Calculated properties

Formula & Case & Functional & Remark & Result \\
\hline
amorphous InGaZnO4 (cooled at 3 K/ps) & Zn atom (bonded to 4 O; to 5 O without the defect; 2.55 Å from the defect) at an O vacancy holding two H (charge +2; as one H on metal and a hydroxyl; the missing O was bonded to 3 In and 1 Zn; nearest metals In at 2.1 Å, In at 2.1 Å, In at 2.6 Å, Zn at 2.7 Å and Ga at 3.2 Å) & LAK on r2SCAN geometries & such values missed their lab check; a learned potential made the glass & ⁶⁷Zn C_Q 26.4 MHz \\
amorphous mixed oxide of indium, gallium and zinc in the atomic proportions 1:1:4 & Zn atom (bonded to 4 O; 2.93 Å from the defect) at an O vacancy holding one H (charge +1; as H on metal; the missing O was bonded to 4 Zn; nearest metals Zn at 1.9 Å, Zn at 2.1 Å, Zn at 2.4 Å, Zn at 2.8 Å and Zn at 2.9 Å) & HSE06 on r2SCAN geometries & such values missed their lab check; a learned potential made the glass & ⁶⁷Zn C_Q 27.4 MHz \\
amorphous oxide of Ga and Zn in the atomic ratio 1:1 & Zn atom (bonded to 4 O; 2.96 Å from the defect) at an O vacancy holding one H (charge +1; as H on metal; the missing O was bonded to 2 Ga and 2 Zn; nearest metals Zn at 1.8 Å, Zn at 2.0 Å, Ga at 2.5 Å, Zn at 3.0 Å and Ga at 3.0 Å) & HSE06 on r2SCAN geometries & such values missed their lab check; a learned potential made the glass & ⁶⁷Zn C_Q -23.2 MHz \\
amorphous In-Ga-Zn oxide (In:Ga:Zn = 5:1:3) & Zn atom (bonded to 4 O; 3.83 Å from the defect) at an O vacancy (charge +2; the missing O was bonded to 3 In and 1 Zn; nearest metals In at 2.3 Å, In at 2.3 Å, Zn at 2.6 Å, In at 2.6 Å and In at 3.7 Å) & HSE06 on r2SCAN geometries & such values missed their lab check; a learned potential made the glass; the sign means little, as η is near 1 & ⁶⁷Zn C_Q 18.5 MHz \\
amorphous mixed oxide of indium, gallium and zinc in the atomic proportions 3:1:2 & Zn atom (bonded to 4 O; 3.55 Å from the defect) at interstitial H (charge -1; as H on metal; nearest metals Ga at 1.6 Å, Zn at 2.1 Å, In at 3.1 Å, Zn at 3.2 Å and In at 3.3 Å) & LAK on r2SCAN geometries & such values missed their lab check; a learned potential made the glass; usually not the lowest form at this charge; includes a lasting rearrangement of the glass & ⁶⁷Zn C_Q 35.6 MHz \\
amorphous mixed oxide of indium, gallium and zinc in the atomic proportions 2:1:3 & Zn atom (bonded to 4 O; 3.58 Å from the defect) at an O vacancy holding one H (charge -1; as H on metal; the missing O was bonded to 1 In and 2 Zn; nearest metals Zn at 1.9 Å, Zn at 2.2 Å, In at 2.4 Å, In at 2.8 Å and Zn at 3.1 Å) & r2SCAN & such values missed their lab check; a learned potential made the glass; it may ionize in a larger cell; metals trap two of the electrons, and in HSE06 such forms are almost never as stable as charge +1 & ⁶⁷Zn C_Q -24.1 MHz; electric-field-gradient (EFG) asymmetry η 0.76 \\
amorphous In-Ga-Zn oxide (In:Ga:Zn = 2:2:1) & Zn atom (neighbours O at 1.89, 1.93, 1.95 and 2.08 Å; nearest metal Zn at 3.10 Å; 2.47 Å from the defect) at interstitial H (charge +1; as a hydroxyl; nearest metals Zn at 2.5 Å, Zn at 2.6 Å, Ga at 2.7 Å, In at 2.7 Å and In at 2.9 Å) & LAK on r2SCAN geometries & such values missed their lab check; a learned potential made the glass & ⁶⁷Zn C_Q -22.5 MHz; electric-field-gradient (EFG) asymmetry η 0.85 \\
amorphous mixed oxide of indium, gallium and zinc in the atomic proportions 2:1:1 & Zn atom (bonded to 4 O at 1.93 to 2.07 Å), undefected host, quenched structure no. 6 & r2SCAN & such values missed their lab check; a learned potential made the glass & ⁶⁷Zn C_Q -15.8 MHz; electric-field-gradient (EFG) asymmetry η 0.89 \\
amorphous In-Zn oxide (In:Zn = 2:1) & Zn atom (bonded to 4 O; 3.87 Å from the defect) at an O vacancy (charge 0; the missing O was bonded to 2 In and 2 Zn; nearest metals In at 1.7 Å, Zn at 2.2 Å, In at 2.4 Å, Zn at 2.6 Å and Zn at 3.3 Å) & HSE06 on r2SCAN geometries & such values missed their lab check; a learned potential made the glass & ⁶⁷Zn C_Q 22.4 MHz \\
amorphous mixed oxide of indium, gallium and zinc in the atomic proportions 1:2:1 & Zn atom (bonded to 5 O; 3.56 Å from the defect) at an O vacancy (charge 0; the missing O was bonded to 1 In, 2 Ga and 1 Zn; nearest metals Ga at 1.6 Å, In at 1.7 Å, Ga at 2.1 Å, Zn at 2.5 Å and Zn at 3.6 Å) & r2SCAN & such values missed their lab check; a learned potential made the glass & ⁶⁷Zn C_Q -27.9 MHz; electric-field-gradient (EFG) asymmetry η 0.69 \\
amorphous In-Zn oxide (In:Zn = 1:1) & Zn atom (bonded to 4 O; 2.97 Å from the defect) at an O vacancy holding one H (charge -1; as H on metal; the missing O was bonded to 3 In and 1 Zn; nearest metals In at 1.7 Å, In at 2.3 Å, In at 2.5 Å, In at 2.5 Å and Zn at 3.5 Å) & HSE06 on r2SCAN geometries & such values missed their lab check; a learned potential made the glass; it may ionize in a larger cell; metals trap two of the electrons, and in HSE06 such forms are almost never as stable as charge +1; the sign means little, as η is near 1 & ⁶⁷Zn C_Q -15.9 MHz \\
amorphous In-Ga-Zn oxide (In:Ga:Zn = 1:3:6) & Zn atom (bonded to 4 O at 1.96 to 2.05 Å), defect-free, quenched sample 1 & HSE06 on r2SCAN geometries & such values missed their lab check; a learned potential made the glass & ⁶⁷Zn C_Q -19.1 MHz \\
amorphous oxide of Ga and Zn in the atomic ratio 2:1 & Zn atom (bonded to 3 O at 1.86 to 1.98 Å), undefected host, quenched structure no. 1 & LAK on r2SCAN geometries & such values missed their lab check; a learned potential made the glass & ⁶⁷Zn C_Q 46.5 MHz \\
amorphous Ga-Zn oxide (Ga:Zn = 1:5) & Zn atom (bonded to 4 O; 3.90 Å from the defect) at an O vacancy holding one H (charge -1; as H on metal; the missing O was bonded to 4 Zn; nearest metals Zn at 1.7 Å, Zn at 2.1 Å, Zn at 2.2 Å, Zn at 2.7 Å and Ga at 3.1 Å) & LAK on r2SCAN geometries & such values missed their lab check; a learned potential made the glass; it may ionize in a larger cell; metals trap two of the electrons, and in HSE06 such forms are almost never as stable as charge +1 & ⁶⁷Zn C_Q -15.1 MHz \\
amorphous mixed oxide of indium, gallium and zinc in the atomic proportions 4:2:3 & Zn atom (bonded to 4 O; 3.42 Å from the defect) at an O vacancy holding one H (charge -1; as H on metal; the missing O was bonded to 2 In and 2 Ga; nearest metals In at 1.5 Å, Zn at 1.7 Å, In at 2.3 Å, Ga at 2.8 Å and Ga at 3.7 Å) & r2SCAN & such values missed their lab check; a learned potential made the glass; metals trap two of the electrons, and in HSE06 such forms are almost never as stable as charge +1 & ⁶⁷Zn C_Q -25.2 MHz; electric-field-gradient (EFG) asymmetry η 0.28 \\
amorphous In-Ga-Zn oxide (In:Ga:Zn = 1:1:2) & Zn atom (bonded to 4 O; 3.14 Å from the defect) at interstitial H (charge +1; as a hydroxyl; nearest metals Ga at 2.4 Å, Ga at 2.6 Å, In at 2.8 Å, Zn at 3.1 Å and In at 3.3 Å) & r2SCAN & such values missed their lab check; a learned potential made the glass & ⁶⁷Zn C_Q -24.6 MHz; electric-field-gradient (EFG) asymmetry η 0.14 \\